crystal & case & method & remark & O 1s binding energy shift in the initial-state approximation, relative to the O mean in the pristine film [eV] & change in the atom's initial-state O 1s binding energy on introducing the defect [eV] \\
\hline
a-InGaZnO$_4$ & O atom (neighbours Ga at 1.96 Å (which has 6 O), In at 2.10 Å (6 O), In at 2.14 Å (5 O); 2.59 Å from the defect) at interstitial H (charge -1; as H on metal; nearest metals In at 1.8 Å, In at 1.8 Å, Ga at 2.7 Å, Ga at 3.1 Å and In at 3.2 Å) & r²SCAN & not checked against measurements; a learned potential made the glass; usually not the lowest form at this charge; without the cell's charged background, about 0.2 eV higher per unit of positive charge; with the core hole its sign may differ & -0.88 & -0.32 \\